First-principles data

alpha-Mg3Sb2, at 2 gigapascals / HSE06@PBE / calculated direct gap E_g,dir: 1.770 eV